Simulation summary

clean Ir(111), surface Ir atom (bonded to 9 Ir, and to Si of the adsorbate; 0.1 Å above the adsorbate-free surface's top heavy atom) beside intact adsorbed SiBr4, coverage 0.98 per nm²
functional: PBEsol ΔSCF on r²SCAN+rVV10 geometries
remark: its lab check passed, but had no case like this; at best metastable, as a reacted form is lower
Ir 4f7/2 core-level binding energy relative to E_F (calibrated against one experimental peak): 60.49 eV
iridium 4f7/2 core-electron binding energy shift (ΔCEBE) from the same level in the substrate: -0.32 eV